RbGaS2 [No. 15] / r2SCAN+rVV10 / total magnetic moment per atom: 0.00 μB/atom